| formula | space group | system | functional | magnetization M [μB per atom] |
|---|---|---|---|---|
| VPd3 | Fmmm | - | r²SCAN | 0.32 |
| titanium sesquisulfide (Ti2S3) | #12 | fixed Sc2S3 cell | DFT-LDA | 0.07 |
| Mo3PtSe8 | #148 | - | r²SCAN | 0.35 |
| VRhSb | #216 | at p = 7.5 GPa | GGA-PBEsol | 0.33 |